DFT results

We ran HSE on Zn3MoN4 [Pmn21] and found that its calculated least direct gap is 3.68 eV, its density is 5.93 g/cm³ and its energy above competing phases is -69 meV/atom.